Ba2PbInO6 (Fm-3m) | r2SCAN+rVV10 | mean atomic volume 15.2 Å^3/atom
LiLuO2 (I41/amd) | HSE06 | mean atomic volume 12.0 Å^3/atom
Li2Sn2Te3 (R-3m) | r2SCAN+rVV10 | bulk modulus 38 GPa
V4C2P (Cmcm) | r2SCAN | bulk modulus 252 GPa
CuAu-ordered silver indium sulfide(001) surface | r2SCAN+rVV10 (remark: may be polar) | surface energy σ 1.23 J m-2
YZr2B6 (P6/mmm), spin-orbit: if heavy | phonons alone in r2SCAN, at 300 K | intrinsic (phonon-limited) resistivity ρ_e-ph at T = 300 K (r²SCAN plus SOC correction, if any) 7.97 uOhm cm | electron λ_mfp (300 K, r2SCAN, any SOC correction applied) 20.4 nm
Rb4NaEr2(SeO3)F9 (R3m), gap: G0W0 | the Bethe-Salpeter equation (on r2SCAN's bands) | BSE-calculated electron–hole binding energy of the lowest-lying spin-singlet exciton 2.298 eV | energy separation from S_1 to the first bright excitonic state 0.000 meV | energy difference ΔE between the first non-dark singlet state and the lowest singlet state 0.000 meV | total oscillator strength f_tot of the first bright exciton 1.01 per nm³ | polarization-maximized oscillator strength of the lowest bright excitonic transition 1.5 per nm³ | E(S_1) − E(T_1) 1145.8 meV
K2Ag2ThSe4 (C2/m) | r2SCAN+rVV10 | formation energy per atom -1.30 eV atom⁻¹